r2SCAN+rVV10 gives the (110) surface of Hg3MgTe4 [Pmn2_1] (outermost layer HgTe, subsurface HgTe, HgTe and MgTe) a γ_surf of 0.2 J/m^2. r2SCAN+rVV10 gives the (010) surface of Sc2Te3 [C2/m] (ending in ScTe2 over Sc2Te2) a γ_surf of 0.5 J/m^2.